First-principles data

Fe_Si in TaSi2 in P3_112, #151 (1 in 18) was studied in DFT (r2SCAN), where its lattice constant a equals 4.772 Å, its lattice constant c equals 6.598 Å, its mean dopant–neighbour distance over the 14 closest atoms equals 2.826 Å and its atomic volume change ΔΩ/Ω0 equals 0.318 %.
Within DFT (PBEsol), Na2Cd2PSb in Cm, #8 is found to have a lattice constant a of 8.107 Å, a unit cell dimension b of 4.703 Å, a lattice constant c of 8.094 Å, a mass density of 4.835 g/cm^3, a mean NN distance of 2.780 Å and an average distance from Sb to its 8 nearest neighbors of 2.940 Å.
Mg11PbNb4Ir16 in I4/mmm, #139 was studied in DFT (r2SCAN), where its lattice constant a equals 8.820 Å and its lattice constant c equals 12.57 Å.
Within DFT (r2SCAN), Sb_Ge in Mg4Ir2GeSi in P-6m2, #187 (1 in 4) is found to have a lattice constant a of 4.259 Å, a lattice constant c of 8.748 Å, a mean dopant–neighbour distance over the 3 closest atoms of 2.536 Å and an atomic volume change ΔΩ/Ω0 of 1.371 %.
CaAgBi in Cmc21 was studied in DFT (r2SCAN), where its lattice constant a equals 4.850 Å, its unit cell dimension b equals 8.401 Å and its lattice constant c equals 7.834 Å.
HfSiC2 in P-4m2, #115 was studied in DFT (r2SCAN), where its lattice constant a equals 3.301 Å and its lattice constant c equals 4.796 Å.
Within DFT (r2SCAN), Li_Mg (site 1 of 2) in Mg2ZrFeRh4 in P4/mmm, #123 (1 in 8) is found to have a lattice constant a of 4.375 Å, a lattice constant c of 6.200 Å, a mean dopant–neighbour distance over the 8 closest atoms of 2.614 Å and an atomic volume change ΔΩ/Ω0 of -0.913 %.
Within DFT (r2SCAN), Bi_Sn (site 3 of 3) in Sn5Se7 in C2/m, #12 (6.67% Bi) is found to have a lattice constant a of 13.36 Å, a unit cell dimension b of 4.044 Å, a lattice constant c of 12.66 Å, a mean dopant–neighbour distance over the 3 closest atoms of 2.784 Å and an atomic volume change ΔΩ/Ω0 of -0.377 %.
Cl_Br in KHBr2 in I4/mcm, #140 (1 in 16) was studied in hybrid DFT (HSE06), where its lattice constant a equals 7.413 Å, its lattice constant c equals 8.394 Å, its mean dopant–nearest-neighbour distance equals 1.382 Å and its atomic volume change ΔΩ/Ω0 equals -0.199 %.
Within DFT (r2SCAN), As substituting for Se in Bi3SeS3 in P21/m (1 in 4) is found to have a lattice constant a of 8.752 Å, a unit cell dimension b of 4.031 Å, a lattice constant c of 11.48 Å, a mean dopant–neighbour distance over the 6 closest atoms of 3.011 Å and an atomic volume change ΔΩ/Ω0 of 0.352 %.
Mn_Cu in CuAu-type CuInS2 (1 in 8) was studied in DFT (r2SCAN), where its lattice constant a equals 3.972 Å, its lattice constant c equals 5.504 Å, its mean dopant–neighbour distance over the 4 closest atoms equals 2.419 Å and its atomic volume change ΔΩ/Ω0 equals 2.308 %.
Within DFT (r2SCAN), 8H-ZnS in P63mc is found to have a lattice constant a of 3.809 Å and a lattice constant c of 24.91 Å. Measurements on it find a = 3.82, c = 24.96 Å (8H).
HgC4N2H4Br2 in C2/m was studied in DFT (r2SCAN), where its lattice constant a equals 12.56 Å, its lattice constant c equals 3.983 Å, its mass density equals 3.723 g/cm^3, its interaxial angle β in the conventional cell equals 91.55 degrees and its minimum atomic pair distance r_min equals 1.083 Å.
MgAg2AsS4 in I-4, #82 was studied in DFT (r2SCAN), where its lattice constant a equals 5.819 Å and its lattice constant c equals 10.93 Å.
Ba_La in LaSbO4 in C2/c, #15 (1 in 8) was studied in DFT (r2SCAN), where its lattice constant a equals 7.217 Å, its unit cell dimension b equals 11.43 Å, its lattice constant c equals 5.114 Å, its mean dopant–neighbour distance over the 8 closest atoms equals 2.678 Å and its atomic volume change ΔΩ/Ω0 equals 1.594 %.
Li6AsSb in P-6m2, #187 was studied in DFT (PBEsol), where its lattice constant a equals 4.515 Å, its lattice constant c equals 8.035 Å, its mass density equals 2.790 g/cm^3, its mean NN distance equals 2.595 Å and its minimum atomic pair distance r_min equals 2.532 Å.